Simulation summary

Calculations on the (11-20) face of Ti2GaC [R3m, rhombohedral] (d_slab = 7.6 Å) with GGA-PBEsol yield a surface energy per unit area of 2.57 J m⁻².

Calculations on the (101) face of Ti5CuAl4 [P4/mmm, tetragonal] (d_slab = 5.5 Å) with PET-OMat-S (machine-learned potential) yield a surface energy per unit area of 1.89 J m⁻².